DFT results

Compound	Symmetry	System	Functional	Remark	Calculated E_g (direct) [eV]
MgCdSn2O6	R3	-	PW91	-	1.714
rhombohedral LiAsF6	R-3	+2.25% shear strain between [11-20] and [1-100]	HSE06	-	7.555
trigonal Pt3SeS5	P3m1	-1.5% biaxial strain in the (0001) plane	PBE	doubtful	0.729
orthorhombic TiCdO2Cl2	Pmm2	-	GW (G₀W₀@PBE)	-	4.194
monoclinic Bi4PO4I	C2/m	-	HSE06+D3(BJ)-ATM	-	1.025
tetragonal ordered Sc0.5In0.5N	P4/mmm	+3% uniaxial strain along [001], other dimensions held	WC	-	0.670
YAH (AlYO3)	-	-	GW (G₀W₀@PBE)	-	5.734
orthorhombic Zn2MgCdTe4	Pmm2	+3% uniaxial strain along [010]	GLLB-SC	-	1.806
trigonal YLaO3	P3m1	at 10 GPa	GW (G₀W₀@PBE)	-	6.010
monoclinic ordered Ge0.5Si0.5O2	P21	-2.4% biaxial strain in the (100) plane	TPSS	-	4.070
monoclinic ordered Ge0.75Si0.25	C2/m	+1% uniaxial strain along [001]	r2SCAN	-	0.534
orthorhombic CdP	Pbca	-	HSE06@PBE	-	1.164